compound & symmetry & method & remark & bulk modulus K [GPa] & experiment \\
\hline
Lu4PtAuAg2 & R-3m & PET-OMAD-S (machine-learned potential) & - & 97 & - \\
AlIn$_{3}$P$_{3}$Sb & Amm2, No. 38 & PET-MAD-S 1.6 (machine-learned potential) & - & 61 & - \\
Ge$_{5}$As$_{3}$ & Pm$\bar{3}$m, No. 221 & PET-OMAD-S (machine-learned potential) & - & 78 & - \\
TiHfSr$_{2}$O$_{6}$ & C2/m, No. 12 & MACE-MPA-0 (machine-learned potential) & - & 164 & - \\
rocksalt zirconium carbide & Fm$\bar{3}$m, No. 225 & PBE & - & 224 & bulk modulus 223 GPa (rock salt, single crystal, from measured single-crystal elastic constants) \\
MnHgTe$_{2}$ & P$\bar{4}$m2, No. 115 & PET-OMat-S (machine-learned potential) & not the ground state & 36 & - \\
Ba2ScBiO6 & P4/mmm & SevenNet-l3i5 (machine-learned potential) & - & 111 & - \\
anatase titanium dioxide & - & PBEsol & - & 190 & bulk modulus 179 GPa (anatase, K' refined as 4.5, high-pressure X-ray diffraction) \\